CN3Nb3SiZr2 [Cm, No. 8] was studied in LDA (remark: doubtful: it includes the strain energy of another functional's geometry), where its E_f equals -1.22 eV atom⁻¹.
Within LDA, a (110) slab of CsCl-type AuMg (t_film = 18.4 Å) is found to have a density of electronic states g(E) within roughly 0.2 eV on either side of the Fermi level of 0.325 states/eV per atom.
The (100) surface of Pb4SnS5 [I4/mmm] (4.2 Å film) was studied in PBE, where its mean nearest-neighbor separation equals 2.714 angstrom, its film thickness t from the outermost nuclear positions equals 2.160 angstrom and its shortest nearest-neighbor distance equals 2.672 angstrom.
A (11-20) slab of α-CTa2 [P-3m1, No. 164] (t_film = 6.2 Å) was studied in PBE, where its work function Φ equals 3.66 eV.
Within MS2, the (11-20) surface of Ge3Si [R3m] (9.9 Å film, hydrogen-capped) (remark: doubtful: it includes the strain energy of another functional's geometry) is found to have a surface formation energy with respect to the bulk and H2 molecules of 0.218 J/m2.
Within PBEsol, a Cd substitutional on Sn (site 1 of 2) in Ag5Sn2Zr [Pmm2, No. 25] (site fraction 1/8) is found to have a density of electronic states g(E) within roughly 0.4 eV on either side of the Fermi level of 0.434 states/eV per atom.
A Sn substitutional on Al (next to 6 Al and 6 Cu) in eta2-AlCu (20% Sn-doped) was studied in r2SCAN+D3(BJ), where its density of electronic states g(E) within roughly 0.4 eV on either side of the Fermi level equals 0.226 states/eV per atom.
When bulk In (I4/mmm) is measured, the band gap is 0 eV (a metal, no gap). Within PBE, a (10-11) slab of In [R-3m, No. 166] (t_film = 5.8 Å) is found to have a calculated energy gap of 0.00 eV.
Within PBE, neutral O in an interstitial position in Ga3PtY [I-4m2, No. 119] (25-atom supercell) is found to have a density of electronic states g(E) within roughly 0.4 eV on either side of the Fermi level of 0.358 states/eV per atom.
Within HSE06, a sheet of WMoS4 is found to have a calculated largest spacing between adjacent energy levels near the Fermi level of 2.286 eV and a calculated energy of the lowest unoccupied state relative to the highest occupied state of 2.286 eV.
Within WC, a (110) slab of B1 CdO (t_film = 10.0 Å) (remark: doubtful) is found to have a density of electronic states g(E) within roughly 0.2 eV on either side of the Fermi level of 0.123 states/eV per atom.
Within PBE, a Ge substitutional on Si (6-fold site) in NbReSi [P-62m, No. 189] (11.1% Ge-doped) is found to have a density of electronic states g(E) within roughly 0.4 eV on either side of the Fermi level of 0.514 states/eV per atom.
Within r2SCAN, a (100) slab of InLu2Pd2 [P4/mbm, No. 127] (t_film = 3.8 Å) is found to have a mean nearest-neighbor separation of 2.728 angstrom, a film thickness t from the outermost nuclear positions of 2.338 angstrom and a shortest nearest-neighbor distance of 2.713 angstrom.
Experiment gives undoped N4Si3 (amorphous) a band gap of 5.0 eV (stoichiometric). Within RPBE, a neutral vacant Si site in willemite-II N4Si3 (28-atom supercell) is found to have a calculated largest spacing between adjacent energy levels near the Fermi level of 3.263 eV and a calculated energy of the lowest unoccupied state relative to the highest occupied state of 0.000 eV.
A (11-20) slab of ordered Cd0.8Hg0.2S [R3m, No. 160] (t_film = 4.1 Å) was studied in PBEsol, where its ionisation energy equals 5.84 eV.
A (001) slab of BrSW [F-43m, No. 216] (t_film = 15.1 Å) was studied in HSE06@PBE, where its calculated smallest valence-to-conduction band gap at the same k-point equals 1.424 eV.
Within PBE, a (11-20) slab of ordered In0.5Al0.5As0.5Sb0.5 [P3m1, No. 156] (t_film = 13.0 Å) (remark: doubtful: it includes the strain energy of another functional's geometry) is found to have an E_surf of 0.42 J/m2.
In2MgN4Sn [Pm, No. 6] was studied in MACE-MPA-0 (machine-learned potential), where its E_f equals -0.16 eV atom⁻¹.
A Sn substitutional on Si in AlNaSi [Cmme, No. 67] (doped at 1 in 8, biaxially strained by -1% in the (110) plane) was studied in rSCAN (remark: doubtful: it includes the strain energy of another functional's geometry), where its energy of substitution equals 0.18 eV.
Within PBEsol, a Si substitutional on Ge in rutile GeO2 (site fraction 1/8) is found to have a cell parameter a of 4.398 angstrom, a unit-cell parameter c of 2.861 angstrom, an average distance from the dopant site to its 6 nearest neighbors of 1.814 angstrom and a ΔV_atom/V_atom of -2.148 %.
Cs2Pd3Se4 [Fmmm, No. 69] was studied in rev-vdW-DF2, where its cell volume per atom equals 29.1 Å3/atom.
A (111) slab of Co [Fd-3m, No. 227] (t_film = 5.6 Å) was studied in r2SCAN+rVV10, where its total magnetic moment per atom equals 1.87 μB/atom.
Within SevenNet-0 (machine-learned potential), Co2Ni [P-3m1] is found to have a wavenumber of the lowest-lying optical phonon at the Brillouin zone centre (negative if imaginary) of 113.2 cm^-1.
Within PBEsol, a neutral Sn vacancy (site 1 of 2) in SnSiO4 [P2] (36-atom cell) is found to have a net spin magnetization integrated over the cell of 1.996 μB and a max. atomic spin moment ms of 0.260 μB.
Within PBEsol, ordered Hf0.25Ti0.75Si0.5Ge0.5 [Fmmm, No. 69] is found to have a mass per unit volume of 6.965 g cm⁻³, a mean nearest-neighbor separation of 2.644 angstrom, a cell parameter a of 7.387 angstrom, a unit cell dimension b of 7.567 angstrom, a unit-cell parameter c of 8.932 angstrom and an average distance between Ti and its 12 nearest neighbours of 2.823 angstrom.
When Si0.5Ge0.5 (alloy, amorphous) is measured, the optical gap is 1.45 eV (film, hydrogenated a-Si,Ge:H, about 50 at.% Ge, glow discharge, Tauc plot). ordered Si0.5Ge0.5 [P3m1, No. 156] was studied in PBEsol, where its calculated largest spacing between adjacent energy levels near the Fermi level equals 0.213 eV and its calculated energy of the lowest unoccupied state relative to the highest occupied state equals 0.213 eV.
A substitutional Mo atom in hexagonal close-packed Re (site fraction 1/36) was studied in PBEsol, where its density of electronic states g(E) within roughly 0.4 eV on either side of the Fermi level equals 0.845 states/eV per atom.
Within PBE+U, a N substitutional on O (next to 2 Zr) in ordered PbZr0.5Ti0.5O3 [Pmm2, No. 25] (16.7% N-doped) is found to have a net spin magnetization integrated over the cell of 0.989 μB and a max. atomic spin moment ms of 0.655 μB.
Within r2SCAN, Cd6Te3SSe2 [Cm] is found to have an average distance between S and its 4 nearest neighbours of 2.587 angstrom and an average distance between Te and its 4 nearest neighbours of 2.820 angstrom.
B4Fe [Pnnm, No. 58] was studied in WC, where its density of electronic states g(E) within roughly 0.2 eV on either side of the Fermi level equals 0.329 states/eV per atom.
As measured, the (111) surface of B6La (Pm-3m) has a work function of 2.9 eV (single crystal, (111) face, thermionic and retarding methods). A (111) slab of B6La [Pm-3m, No. 221] (t_film = 11.9 Å) was studied in LDA, where its work function Φ equals 4.28 eV.
Within r2SCAN, Ge4SnSiN8 [R3m] is found to have a calculated largest spacing between adjacent energy levels near the Fermi level of 1.823 eV and a calculated energy of the lowest unoccupied state relative to the highest occupied state of 1.823 eV.